First-principles data

Compound; Space group; Method; Logarithmic derivative of the magnetic moment with respect to volume; Bulk modulus B [GPa]
monoclinic Co2Ni2Ir5; C2/m; r2SCAN meta-GGA; 1.71; 282